Simulation summary

Ba2ZnO3 in C2/c; r2SCANh; ε∞: 3.83; lowest optical phonon frequency at Γ: 55 cm-1; frequency of the highest optical mode at the Γ point (LO–TO splitting included): 627 cm-1
γ-TeO2; r2SCAN meta-GGA; ΔHf: -1.06 eV per atom; vs measured: TeO2 (P41212): formation enthalpy -77.75 kcal/mol (298 K)